Simulation summary

formula & space group & system & method & result \\
\hline
YAlCO & R$\bar{3}$m & uniaxial strain ε = -2.4% along [11$\bar{2}$0] & SevenNet-l3i5 (machine-learned potential) & volume 13 Å³ per atom \\
Co$_6$PtPd & P4/mmm & uniaxial strain ε = +3.6% along [110] & LDA & net magnetic moment 1.4 μB per atom \\